Crystal	System	Theory	Remark	Mean bond length in cation layer 1 (counted from the polarization's positive face) [Å]	Mean bond length in cation layer 2 (counted from the polarization's positive face) [Å]	Mean bond length in cation layer 3 (counted from the polarization's positive face) [Å]	Mean bond length in cation layer 4 (counted from the polarization's positive face) [Å]	Mean bond length in cation layer 5 (counted from the polarization's positive face) [Å]	Mean bond length in cation layer 6 (counted from the polarization's positive face) [Å]
a free-standing (011) film of 8 cation layers cut from polar orthorhombic (Pmn21) HfO2	indexed on a 3.4 × 5.1 × 3.8 Å cell, bare, faces named by its polarization as cut	r2SCAN+rVV10	not checked against measurements; the film left that phase as it relaxed, and what it became depends on the search; the phase may yet survive in DFT; a lower form may have been missed	2.104	2.122	2.121	2.122	2.122	2.121